DFT results

[PBEsol] TaTi2VSi4 (Pmmm), -2.4% biaxial strain in the (001) plane: density of states N(E) averaged over approximately EF ± 0.2 eV = 0.566 states/eV per atom
[PBE+D3(BJ)] NiBrI (R3m, #160), +1.5% biaxial strain in the (0001) plane: volume = 25.7 A^3/atom
[PBE] MgCd₂SSe₂ (Imm2, #44) (remark: doubtful): directionally averaged hole effective mass (harmonic mean) = 0.326 mₑ
[PET-OMat-S (machine-learned potential)] TaWCo₆ (P-6m2, #187), -2% uniaxial strain along [0001]: E_strain = 5.906 meV atom⁻¹, stress along the uniaxial loading direction (positive for tension) = -8.234 GPa
[HSE06@PBE] K₄P₃I₃ (Cm, #8), on the lattice of K4P3Br3: calculated min. direct gap = 2.378 eV
[r2SCAN] TaWCr₂P₄ (Amm2, #38), at 3 GPa: density of states N(E) averaged over approximately EF ± 0.2 eV = 0.378 states/eV per atom
[r2SCAN] Sn₃SiO₈ (P2/m, #10): formation energy from the elements = -2.05 eV atom⁻¹
[PBE] InGaPAs (I2₁2₁2₁, #24) (remark: doubtful: the gap is so narrow that the bands may be inverted): electron band mass = 0.02 mₑ
[PBEsol] Cs₄HfZrI₁₂ (R-3m, #166): formation energy from the elements = -1.47 eV atom⁻¹
[r2SCAN] Pt₈GeSi₇ (Pm, #6) (remark: doubtful: it includes the strain energy of another functional's geometry): formation energy from the elements = -0.66 eV atom⁻¹
[rigid-ion Morse (force field)] Ba₃SrSn₂O₈ (Amm2, #38): volume = 16.0 A^3/atom
[LDA] K₅F₃Cl₂ (R-3m, #166), at 3 GPa: electron band mass = 0.51 mₑ
[LDA] La2CoSnO6 (Fm-3m), at 10 GPa: density of states N(E) averaged over approximately EF ± 0.2 eV = 0.163 states/eV per atom, highest spin magnetic moment among all atomic sites = 0.000 μ_B
[r2SCAN] Sr₂TiBiO₆ (P4/mmm, #123), on the lattice of Sr2TiNbO6: density of states N(E) averaged over approximately EF ± 0.2 eV = 0.075 states/eV per atom
[SevenNet-0+D3(BJ) (machine-learned potential)] CdZn₄Se₅ (I-4m2, #119): volume = 23.8 A^3/atom
[AM05] LiNiSeTe (R3m), at 12 GPa: volume = 15.6 A^3/atom
[bond-order (force field)] CdZnTe₂ (P-4m2, #115), +2.4% biaxial strain in the (110) plane (remark: without LO-TO splitting): highest-frequency Γ mode without LO–TO splitting = 230 cm⁻¹
[r2SCAN] CuMgPI (Pmm2), at 1 GPa: volume = 25.2 A^3/atom
[PBE] PrY (R-3m, #166) (remark: not the ground state): formation energy from the elements = -0.01 eV atom⁻¹
[PBEsol] NbVSe₅ (Cm, #8): density of states N(E) averaged over approximately EF ± 0.2 eV = 0.421 states/eV per atom, degree of spin polarisation around EF = 46.13 %, highest spin magnetic moment among all atomic sites = 0.821 μ_B
[PET-MAD-S 1.6 (machine-learned potential)] ZrSi4C5 (Imm2): lowest zone-center optical phonon frequency (negative if imaginary) = 146.9 cm⁻¹
[PBEsol] h-ScN (P6₃/mmc, #194), started as wurtzite: Voigt–Reuss–Hill shear modulus = 70.61 GPa, Young's modulus (Voigt–Reuss–Hill average) = 186.3 GPa, relative energy (rocksalt phase = 0) = 141.3 meV atom⁻¹, Poisson's ratio (Voigt–Reuss–Hill average) = 0.319
[LDA] NbW₂MoSe₈ (P-6m2, #187): density of states N(E) averaged over approximately EF ± 0.4 eV = 0.216 states/eV per atom
[SevenNet-0 (machine-learned potential)] BeZn3S4 (P3m1): C44 = 28.76 GPa, Poisson's ratio (Voigt–Reuss–Hill average) = 0.307, vL (polycrystal) = 5.604 km/s, aggregate shear-wave velocity VS = 2.955 km/s, elastic Debye temperature θD = 369.6 K